DFT results

Task: estimate the DFT-PBEsol result for tungsten titanium carbide (WTi4C5) (R-3m).
Answer: density of states within about 0.4 eV of the Fermi level 0.255 states/eV per atom

Task: estimate the DFT-PBEsol result for a neutral lattice vacancy in palladium (I4/mmm) (+1% biaxial strain in the (001) plane, 27-atom supercell) (remark: doubtful).
Answer: density of states within about 0.4 eV of the Fermi level 1.578 states/eV per atom

Q: What does MS2 give for Nb at the Mo position in WMoGeSi3 (P4mm) (sublattice concentration 1/4)?
A: The density of states within about 0.4 eV of the Fermi level is 0.189 states/eV per atom.

Q: What does DFT-PBE give for a neutral Ga-site vacancy in intermetallic GaAl7 (Cmmm) (32-site supercell)?
A: The density of states within about 0.4 eV of the Fermi level is 0.400 states/eV per atom.

Task: estimate the rev-vdW-DF2 result for ZrWS3Se (P3m1) (remark: doubtful: the average over energy may be far from the value at the Fermi level itself, and can even change the other way).
Answer: density of states within about 0.4 eV of the Fermi level 0.255 states/eV per atom

Q: What does DFT-PBEsol give for Zn at the Al position (next to 6 Al, 2 Cu and 4 Ni) in intermetallic NiCuAl2 (P2/m) (sublattice concentration 1/16)?
A: The density of states within about 0.4 eV of the Fermi level is 0.365 states/eV per atom.

Task: estimate the DFT (LDA) result for Pd3PtSiGe3 (Imm2).
Answer: density of states within about 0.4 eV of the Fermi level 0.239 states/eV per atom

Task: estimate the SCAN result for NbSiAs (P4/nmm).
Answer: density of states within about 0.4 eV of the Fermi level 0.216 states/eV per atom